LaIrGe3 (I4mm), Si substituting for Ge (4-fold site), 16.7% Si
functional: DFT (r2SCAN)
density of states within about 0.4 eV of the Fermi level: 0.292 states/eV per atom

CuPt-ordered Ga2PAs, (11-20) surface, d_slab = 6.0 Å
functional: HSE06@PBE
electron affinity: 4.58 eV

potassium bismuth sulfide, (11-20)-oriented film, ca. 10 Å thick, outermost potassium exchanged for rubidium
functional: DFT-PBEsol
electron affinity: 2.97 eV

MgZnSiO4 (Imma, orthorhombic), Sb replacing Mg (Sb_Mg), 1 of 4 replaced
functional: AM05
net spin moment of the cell: 1 μB
largest spin moment on one atom: 0.479 μB

ScAlN2 (P3m1, trigonal)
functional: DFT-PBE
lattice constant a: 3.341 Å
lattice constant c: 5.198 Å
density: 3.304 g/cm³
mean distance to the nearest neighbour: 1.953 Å
shortest distance between two atoms: 1.894 Å

nickel monoboride (Cmcm, orthorhombic), (001) surface, d_slab = 5.9 Å
functional: DFT-PBE
density of states within about 0.2 eV of the Fermi level: 0.322 states/eV per atom

antimony triselenide, neutral vacancy on the Se sublattice (V_Se) (site 2 of 3) in a sheet, 30-atom supercell, Se-rich conditions
functional: SevenNet-0 (machine-learned potential)
defect formation energy: 0.85 eV

HfVO4 (Pc, monoclinic)
functional: DFT (r2SCAN)
energy of formation: -3.26 eV/atom

hcp Li (P63/mmc)
functional: DFT-PBE
resistivity times mean free path, ρλ (along c): 9.559 10⁻¹⁶ Ω m²

Mg2AlInP2O10 (P2_1, monoclinic), neutral Li in an interstitial position (Li_i), calculated in a cell of 32 atoms
functional: DFT-PBEsol
largest shift of a host atom: 0.678 Å

GeSi2 (P1, triclinic), Sn replacing Si (Sn_Si) (site 2 of 8), 1 of 16 replaced
functional: RPBE
remark: doubtful: it includes the strain energy of another functional's geometry
substitution energy: 0.53 eV

Be2ZnCd3Te6 (P1), neutral Zn-on-Cd antisite (site 1 of 3), 36-atom cell
functional: DFT (LDA)
calculated widest gap near the Fermi level: 1.264 eV
calculated gap between filled and empty levels: 1.264 eV

CsKBi2O6 (Fm-3m, cubic)
functional: DFT-PBEsol
remark: doubtful: the cell and its end members may not have kept one structure
energy of mixing from CsBiO3 and KBiO3 in the Pm-3m structure: 8.322 meV/atom

PtSSe, P replacing S (P_S) in a sheet, 1 of 12 replaced
functional: DFT-PBEsol
lattice constant a: 3.623 Å
height between the outermost atoms: 2.570 Å
mean distance from the doped site to its 3 nearest neighbours: 2.342 Å
change in area per atom: 0.451 %

CuFeTi2O6 (R3, rhombohedral)
functional: DFT (r2SCAN)
calculated widest gap near the Fermi level: 0.261 eV
calculated gap between filled and empty levels: 0.261 eV

fluorite-type CoSi2 (Fm-3m), Zn substituting for Co, 1 in 8
functional: DFT-PBEsol
remark: doubtful: it includes the strain energy of another functional's geometry
substitution energy: 2.33 eV

Ti2HfCN2 (I4/mmm, tetragonal), (110) surface, d_slab = 6.6 Å
functional: PET-OMAD-S (machine-learned potential)
surface energy: 1.43 J/m2

Cd2PI (R3m, rhombohedral), (11-20) surface, d_slab = 6.5 Å
functional: DFT-PBEsol
mean distance to the nearest neighbour: 2.545 Å
distance between the film's outermost nuclei: 4.849 Å
shortest distance between two atoms: 2.423 Å

cubic lanthanum titanium trioxide
functional: DFT-PBEsol
density of states within about 0.4 eV of the Fermi level: 0.411 states/eV per atom

HfZrN2 (P4/mmm, tetragonal), (110) surface, d_slab = 6.8 Å
functional: optB88-vdW
remark: doubtful: it includes the strain energy of another functional's geometry
surface energy: 1.75 J/m2

GaAlN2 (C222, orthorhombic), neutral vacancy on the N sublattice (V_N), biaxial ε∥ = -0.5% in (110) ({100} in cubic indices), 32 atoms/cell
functional: DFT-PBE
mean outward shift of the defect site's first shell of neighbours: -0.045 Å
largest shift of a host atom: 0.159 Å

ZrSeS2, Hf substituting for Zr (next to 4 S and 4 Se) in a sheet, 1 in 8
functional: HSE06@PBE
remark: doubtful
electron affinity: 4.29 eV

lithium aluminum oxide (P4_12_12, tetragonal), (001) surface, d_slab = 9.4 Å
functional: DFT-PBE
remark: doubtful: it includes the strain energy of another functional's geometry
surface energy: 1.61 J/m2

Pt2Si (I4/mmm), (100) surface, 9.8 Å film
functional: DFT (LDA)
remark: doubtful
density of states within about 0.2 eV of the Fermi level: 0.429 states/eV per atom